| Formula | Case | Method | Remark | Result |
|---|---|---|---|---|
| single gas-phase pair of neutral Ar and Cd atoms | lowest-energy state found, with respect to the isolated atoms | scalar-relativistic Hartree-Fock | not checked against measurements; the basis may hold a barely bound electron too tightly | interaction energy at a separation of 0.45 Å 2103.5 eV |
| single gas-phase pair of neutral Hf and Pb atoms | lowest-energy state found, with respect to the isolated atoms | scalar-relativistic CCSD(T) | not checked against measurements; lacks spin-orbit coupling, which matters here | interaction energy at a separation of 2 Å 3.414 eV; interaction energy at a separation of 2.2 Å -0.176 eV; interaction energy at a separation of 2.4 Å -1.660 eV |
| an isolated pair of neutral K and Ta atoms | lowest electronic state found, relative to the separate atoms | scalar-relativistic MP2 | not checked against measurements | interaction energy at a separation of 0.45 Å 2568.3 eV; interaction energy at a separation of 0.5 Å 1835.9 eV; interaction energy at a separation of 0.6 Å 1008.7 eV; interaction energy at a separation of 0.7 Å 594.3 eV; interaction energy at a separation of 0.8 Å 359.3 eV; interaction energy at a separation of 0.9 Å 222.0 eV |
| single gas-phase pair of neutral Nb and Tc atoms | lowest-energy state found, with respect to the isolated atoms | scalar-relativistic LDA | not checked against measurements | interaction energy at a separation of 0.7 Å 851.4 eV; interaction energy at a separation of 0.8 Å 507.1 eV; interaction energy at a separation of 0.9 Å 296.1 eV; interaction energy at a separation of 1 Å 171.8 eV; interaction energy at a separation of 1.1 Å 98.77 eV; interaction energy at a separation of 1.2 Å 55.01 eV |
| single gas-phase pair of neutral As and Re atoms | lowest-energy state found, with respect to the isolated atoms | scalar-relativistic r2SCAN | not checked against measurements | interaction energy at a separation of 0.35 Å 8506.7 eV; interaction energy at a separation of 0.4 Å 5791.5 eV; interaction energy at a separation of 0.45 Å 4078.4 eV; interaction energy at a separation of 0.5 Å 2929.3 eV; interaction energy at a separation of 0.6 Å 1532.3 eV; interaction energy at a separation of 0.7 Å 844.2 eV |
| single gas-phase pair of neutral Ti and Re atoms | lowest-energy state found, with respect to the isolated atoms | scalar-relativistic LDA | not checked against measurements | interaction energy at a separation of 0.7 Å 645.2 eV; interaction energy at a separation of 0.8 Å 365.0 eV; interaction energy at a separation of 0.9 Å 209.3 eV |
| single gas-phase pair of neutral Ca and Te atoms | lowest-energy state found, with respect to the isolated atoms | scalar-relativistic CCSD(T) | not checked against measurements | interaction energy at a separation of 0.6 Å 1040.4 eV; interaction energy at a separation of 0.7 Å 619.1 eV; interaction energy at a separation of 0.8 Å 393.4 eV; interaction energy at a separation of 0.9 Å 261.8 eV; interaction energy at a separation of 1 Å 179.5 eV; interaction energy at a separation of 1.1 Å 124.2 eV |
| single gas-phase pair of neutral As and Au atoms | lowest-energy state found, with respect to the isolated atoms | scalar-relativistic Hartree-Fock | not checked against measurements | interaction energy at a separation of 1.4 Å 33.86 eV; interaction energy at a separation of 1.5 Å 21.23 eV; interaction energy at a separation of 1.6 Å 13.12 eV; interaction energy at a separation of 1.8 Å 4.511 eV; interaction energy at a separation of 2 Å 0.993 eV; interaction energy at a separation of 2.2 Å -0.316 eV |